[DFT-r2SCAN] Ni2PtGa (space group P4/mmm): B_0 = 212 GPa
[DFT-r2SCAN] Y3Pd2In3 (space group P-62m): B_0 = 80 GPa
[DFT-PBEsol] Sc2ZnN (space group P63/mmc): B_0 = 103 GPa
[DFT-r2SCAN] Al3Ge (space group Pm-3m): B_0 = 81 GPa
[r2SCAN+U] KBaCoF6 (space group F-43m): B_0 = 47 GPa
[r2SCAN+rVV10] CuHg2InSe4 (space group I-42m): B_0 = 58 GPa
[DFT-r2SCAN] Ba2Sc2O5 (space group Pbam): B_0 = 108 GPa
[DFT-r2SCAN] α-LuAlB4: B_0 = 188 GPa
[r2SCAN+rVV10] Sc5Sb4Se (space group Immm): B_0 = 75 GPa
[DFT-r2SCAN] NiCoO3 (space group R-3): B_0 = 241 GPa
[DFT-r2SCAN] Ag3Zn2SbO6 (space group R-3c): B_0 = 131 GPa
[r2SCAN+U] Ba2Co2AlF11 (space group P32): B_0 = 61 GPa